Simulation summary

Compound	Symmetry	Functional	Remark	E_form [eV per atom]
PtPd3	P-6m2	HSE06 hybrid DFT	doubtful: it includes the strain energy of another functional's geometry	0.03
MgY2B6	P6/mmm	DFT-LDA	-	-0.46
Sc2BiSbO8	Immm	DFT (PBEsol)	-	-2.20
Sc₂GeS	P6₃/mmc	MACE-MPA-0 (machine-learned potential)	-	-1.29
Y2SSe2	Immm	PET-OMAD-S (machine-learned potential)	-	-1.96
Zr₆Nb	R3̄	HSE06 hybrid DFT	-	0.13
Ga₇NAs₆	R3m	PET-OMat-S (machine-learned potential)	-	-0.22
Rb₂LiRhBr₆	P3̄m1	WC	-	-1.34
Pt₂Cu₂InSn	I4mm	r2SCAN meta-GGA	-	-0.34
ordered Cd₀.₅Zn₀.₅Se	I4̄2d	MACE-MPA-0+D3(BJ) (machine-learned potential)	-	-0.63
MgLa₂Y	P4/mmm	DFT (PBEsol)	-	0.00
La₃HfSc₂Ga₆	Cmmm	BLYP	doubtful: it includes the strain energy of another functional's geometry	-0.44